Simulation summary

Zn2SnO4 (P4122), Sr on Sn's site by DD-RSH-CAM (remark: this charge state isn't settled) → off-centre displacement of the Sr atom at charge 0 0.14 Å